Simulation summary

Crystal & Symmetry & Case & Method & Remark & Isotropic component of the ¹⁷⁷Hf hyperfine tensor [MHz] & ¹⁷⁷Hf dipolar HFC A_dip (A∥ = A_iso + 2A_dip) [MHz] \\
\hline
monoclinic hafnium oxide & #14 & barium–vacancy defect pair (Ba_Hf–v_O), charge +1, spin 1/2, on the O site with 3 Hf at a mean 2.08 Å, about C1 symmetry, nucleus: Hf with 7 O at 2.05 to 2.26 Å, 2.25 Å from the atom with the most spin & r²SCAN on HSE06 geometries & this charge is never the stable one; the isotropic part lacks core polarization & -11.5 & 0.33 \\
ordered Hf0.5Zr0.5O2 & #7 & nitrogen–yttrium defect pair (N_O–Y_Zr), polar orthorhombic phase, Hf and Zr in alternate (001) planes, charge +1, spin 1/2, on the O site with 2 Hf and 1 Zr at a mean 2.11 Å, about C1 symmetry, nucleus: Hf with 6 O at 2.01 to 2.20 Å and 1 N at 2.16 Å, 2.16 Å from the atom with the most spin & DD-PBE0 on HSE06 geometries & the isotropic part lacks core polarization & -11.5 & 0.45 \\